DFT results

formula & system & theory & remark & O 1s binding energy shift in the initial-state approximation, relative to the O mean in the pristine film [eV] & change in the atom's initial-state O 1s binding energy on introducing the defect [eV] \\
\hline
a-InGaZnO$_{4}$ obtained at a quenching rate of 270 K ps⁻¹ & O atom (bonded to 2 In and 1 Zn; 2.46 Å from the defect) at an O vacancy holding one H (charge -1; as H on metal; the missing O was bonded to 2 In and 2 Ga; nearest metals Ga at 2.1 Å, In at 2.4 Å, Ga at 2.4 Å, In at 2.8 Å and In at 3.2 Å) & r²SCAN & not checked against measurements; a learned potential made the glass; it may ionize in a larger cell; metals trap two of the electrons, and in HSE06 such forms are almost never as stable as charge +1; includes a lasting rearrangement of the glass; without the cell's charged background, about 0.2 eV higher per unit of positive charge; with the core hole its sign may differ & -0.21 & 0.10 \\